bare CoSi2(111), ending in a Si-Co-Si trilayer, surface Co atom (bonded to 7 Si, and to C of the adsorbate; 0.5 Å below the adsorbate-free surface's top heavy atom) beside reacted HCOOH (split into OH (on Si) and CHO (on Co and Si)), coverage 0.91 per nm² by RPBE ΔSCF on r2SCAN+rVV10 geometries (remark: its lab check passed, but had no case like this; other products may be lower) => ΔEB(Co 2p3/2) relative to the substrate line 0.39 eV
clean Co(0001), surface Co atom (bonded to 9 Co, and to Si of the adsorbate; level with the adsorbate-free surface's top heavy atom; one of 3 alike) beside reacted SiMe3Cl (split into C2H6Si (on Co), CH3 (on Co) and Cl (on Co)), coverage 1.19 per nm² by PBEsol ΔSCF on r2SCAN+rVV10 geometries (remark: its lab check passed, but had no case like this; other products may be lower; about the mean of a spin-split line) => ΔEB(Co 2p3/2) relative to the substrate line -0.08 eV